First-principles data

individual Ta adatom on Cu(100) at +1.5% (tensile) in-plane biaxial strain | transition-state theory on r²SCAN+rVV10 (remark: not checked against measurements; functionals disagree on its spin; the prefactor is assumed, and may be tenfold off) | Γ_ex per path for adatom exchange with a surface atom at 25 °C 360000 s⁻¹ | Γ_ex per path for adatom exchange with a surface atom at 100 °C 8.3e+06 s⁻¹ | Γ_ex per path for adatom exchange with a surface atom at 250 °C 3e+08 s⁻¹ | Γ_ex per path for adatom exchange with a surface atom at 400 °C 2.2e+09 s⁻¹
Hf0.5Zr0.5O2:Mg (6.25 cat%) in the monoclinic P21/c phase with compensating V_O on 3.12% of sites, coherent with the (001) plane of the polar phase at -2% biaxial strain, in its own most stable orientation, one SQS supercell (Hf15Zr15Mg2O62) | DFT (LDA) (remark: not checked against measurements) | total energy relative to the ferroelectric orthorhombic (Pca2_1) film -29.3 meV per formula unit
cubic AlNi (space group Pm-3m, No. 221), Mn-O pair (Mn on Al's site and O off-centre on a vacant Ni site), CsCl structure, 108-atom host supercell, relaxed distance 2.11 Å, ideal site distance 2.48 Å, 3 common host neighbors, O with 3 Al and 1 Ni neighbors | DFT-r2SCAN (remark: not checked against measurements; may include binding to the vacancy beside O) | E_b (positive if bound) 0.152 eV
c-BN, C–C defect pair (C_N–C_B), charge +1, spin 1/2, about Cs symmetry, nucleus: C with 1 C at 1.50 Å and 3 N at 1.51 to 1.52 Å, part of the defect, 1.5 Å from the atom with the most spin | PBEsol on HSE06 geometries | isotropic HFCC for ¹³C -8.80 MHz | dipolar ¹³C hyperfine coupling constant T (A∥ = a_iso + 2T) 0.45 MHz | Voronoi atomic spin population ρ 0.000 electrons
CH2N adsorbed on Si/Ti-terminated Ti5Si3(0001) | rev-vdW-DF2 (remark: the program warned about an electronic state) | ΔΦ upon adsorption (1 adsorbate per 1.44 nm²) -0.04 eV | largest harmonic frequency of the adsorbed species 3033 1/cm
hydroxyl-covered monoclinic ZrO2(001) with a bridging OH density of 7.5 × 10¹⁴ cm⁻², C atom (in C2H3O2; bonded to 2 O and C) of reacted acetic acid (split into C2H3O2 (on Zr) and H (on O)), adsorbate coverage of 0.93 per nm² | PBEsol ΔSCF on r²SCAN+rVV10 geometries (remark: not checked against measurements; other products may be lower; less sure, as electrons probably drifted into a level that the hole pulls down) | ΔE_B(C 1s) relative to C coordinated by 2 O and one C in AcOH gas -1.83 eV
Pb-for-Sn substitution in a freestanding 1T-phase SnSe2 monolayer | rev-vdW-DF2 (remark: not checked against measurements) | E_f(q=0) relative to fcc Pb and α-Sn 1.04 eV
indium zinc oxide (amorphous, 1 In per 5 Zn), O atom (bonded to 4 Zn; 1.67 Å from the defect) at interstitial H (charge +1; as a hydroxyl; nearest metals Zn at 2.3 Å, Zn at 2.4 Å, Zn at 2.5 Å, Zn at 2.5 Å and Zn at 2.8 Å) | DFT-r2SCAN (remark: not checked against measurements; a learned potential made the glass; without the cell's charged background, about 0.2 eV higher per unit of positive charge; with the core hole its sign may differ) | initial-state O 1s core-level binding energy shift relative to the O average in the defect-free film 0.25 eV | initial-state O 1s core-level shift (CLS) from the same atom's binding energy in the pristine structure 0.27 eV
the antiphase boundary on (2 3 1) with displacement vector 1/2[1 -1 1] in CsCl-type ScAl | r²SCAN + Landauer transport (remark: this method missed its lab check on pure metals' clean boundaries) | specific resistance 3.11 fΩ m² | mean electron reflectivity 54.3 % | Landauer–Büttiker conductance per unit area 0.1748 ×10¹⁵ S/m²
In vacancy near the interface of HfO2 on In-terminated InAs(001), 6.7 Å into the InAs from interface 2, the lower cation-terminated (001) face of InAs against HfO2, at a site bonded to 4 As, Fermi level at the VBM of InAs, against tetragonal In | HISS (remark: one site in one model; a broken-symmetry spin state; a hybrid's energy for a metal is a doubtful reference; not checked against measurements) | defect formation energy in charge state -1 4.65 eV
an O vacancy near the interface of amorphous HfO2 on amorphous SiO2, 1.5 Å into the amorphous SiO2 from interface 1 | DFT-HSE06 (remark: one site in one model; shallow levels aren't counted; the carrier is trapped on other atoms nearby) | stable charge state q at E_F = E_V (amorphous HfO2) 2 e | stable charge state with the Fermi level at the conduction band minimum of a-HfO2 -2 e
La2Si2O7 (amorphous), one Ar atom, site of lowest insertion energy in one supercell, nearest atom of the unperturbed glass 2.63 Å from its center, tightest contact Ar–O 2.80 Å | r²SCAN on r²SCAN+rVV10 geometries (remark: not checked against measurements; a learned potential made the glass) | dissolution energy (referenced to the free gas, negative if favorable) 0.43 eV
reaction Ru(hfac)2(CO)2(g) + Al(CH3)3(g) → Ru(s) + Al(hfac)(CH3)2(g) + Hhfac(g) + 1/2 C2H4(g) + 2 CO(g), Hhfac: hexafluoroacetylacetone (enol), hfac: hexafluoroacetylacetonate | ωB97M(2) with measured sublimation enthalpies (remark: the same calculation in ωB97M-V missed its lab check) | enthalpy change of the reaction at 298 K 0.10 eV
the reaction SiH3Cl* → SiH3* + Cl* on Si-terminated Mo3Si(110) precovered with 3.7 N(CH3)2 per nm², 1.35 nm² cell | harmonic transition-state theory on optB88-vdW//rev-vdW-DF2 (remark: the same calculation in rev-vdW-DF2 missed its lab check on clean surfaces' barriers; an adsorbed state may be short-lived; the layer rearranges into a higher form than its reference, and a lower one may exist; the search may have missed a lower arrangement of the layer) | 200 °C forward rate constant, log10(k/s⁻¹) 7.9 | 300 °C forward rate constant, log10(k/s⁻¹) 8.8 | 400 °C forward rate constant, log10(k/s⁻¹) 9.4
bulk solid phase of AlF3 (space group R-3c), etch reaction AlF3(s) + CH3COOH(g) → AlF2(CH3COO)(g) + HF(g) | rev-vdW-DF2//r²SCAN+rVV10 (remark: only r2SCAN+rVV10 has a lab check's verdict) | energy of the overall reaction per atom removed 2.42 eV
surface obtained by adding 15.2 N atoms per nm² to bare Mo(100), recoil ejection of N from the surface, individual trajectory of nitrogen recoiling perpendicularly outward from the very top of the slab, initial kinetic energy 8.299 eV, 3 N–Mo bonds to the surface, 0 K, 0.79 nm² cell | r²SCAN molecular dynamics | outward normal displacement of N at t = 5.23 fs 0.54 Å | outward normal displacement of N at t = 11.76 fs 1.06 Å | outward normal displacement of N at t = 21.47 fs 1.58 Å | outward normal displacement of N at t = 32.94 fs 2.01 Å | outward normal displacement of N at t = 52.46 fs 2.56 Å
bilayer of α-In2Se3-type In2S3 (fourfold side up) on α-In2Se3-type In2S3 (fourfold side down) sliding from AbBcA BaCcB to AbBcA CbAaC stacking, stacking listed bottom to top, anions in uppercase | rev-vdW-DF2 (remark: not checked against measurements; a layer's own planes slip at some shifts, so it may keep its form only by symmetry) | ideal interlayer shear strength 388 MPa
amorphous 2:3:1 indium-gallium-zinc oxide, O atom (bonded to 3 Ga at 1.84 to 1.98 Å), no defects, quench #5 | DFT-r2SCAN (remark: such values missed their lab check; a learned potential made the glass) | ¹⁷O NMR quadrupolar coupling parameter C_Q 5.90 MHz | asymmetry parameter of the nuclear quadrupole interaction 0.48
hydroxylated m-HfO2(-111) surface with terminal OH, bridging OH and H2O coverages of 2.3, 2.3 and 2.3 nm⁻², N atom (in C6H18N3Sn; bonded to 2 C and Sn) of the adsorbed product of the step O-H* + Sn(NMe2)4 → O-Sn(NMe2)3* + HNMe2, adsorbate coverage of 0.76 per nm² | r²SCAN ΔSCF on r²SCAN+rVV10 geometries (remark: its lab check passed, but had no case like this; the product may have lower forms) | N 1s binding energy (referenced to the vacuum level of the adsorbate-free surface, calibrated to one measured line) 402.37 eV
intermediate of the gas-phase protolysis PtH(CH3)(cod) + H2 → PtH2(cod) + CH4, singlet, whose only reacting bonds are the old Pt-C and the new Pt-H; cod: 1,5-cyclooctadiene | ωB97M-V//ωB97X-D3(BJ) (remark: not checked against measurements) | H_rel (298 K, separated reactants as zero) 31.2 kJ mol⁻¹
amorphous In-Ga-Zn oxide (In:Ga:Zn = 3:2:1), In atom (bonded to 6 O and 1 H; to 6 O without the defect; 2.26 Å from the defect) at interstitial H (charge -1; as H on metal; nearest metals Ga at 1.6 Å, In at 2.3 Å, Zn at 2.7 Å, In at 2.8 Å and In at 3.3 Å) | LAK on r²SCAN geometries (remark: such values missed their lab check, which had only other elements; a learned potential made the glass; usually not the lowest form at this charge) | C_Q(¹¹⁵In) -196 MHz
GaN(10-10), with one NH2 on each top Ga and one H on each top N, after adsorbing 8.1 HCl per nm², 0.99 nm² cell | r²SCAN+rVV10 | back bonds broken per computational cell 0
(100)-oriented germanium (2×1 surface, 1 OH + 1 H on each dimer, all OH on one side of the dimer row), etch step (*Ge)2(*GeH)Ge(OH) + HF(g) → (*Ge)(*GeH)GeF(OH) + *GeH (HF breaking the Ge-Ge back bond), Ge centre, initial d(Ge–O) = 1.80 Å, d(Ge–Ge) = 2.44, 2.45, 2.52 Å, breaking the bond initially 2.44 Å long, 1.28 nm² cell | HSE06-D3(BJ)//r²SCAN+rVV10 with a ωB97M-V cluster correction (remark: not checked against measurements) | E_ads of the reactant (negative if bound) -0.74 eV | product energy minus the sum of the isolated reactant energies -0.04 eV
intermediate in the aqueous cleavage of the Si-Si bond of SiH2(SiH3)-SiH3 (a cluster model of silicon) by HF2⁻, 4 further explicit waters, etchant at 1 mol/L, associative path; at this point: adduct | B3LYP-D4/C-PCM | Si-Si bond distance (bond to the leaving group) 2.458 Å | silicon–fluorine distance in the new bond 1.922 Å | new bond–leaving group bond angle 177 degrees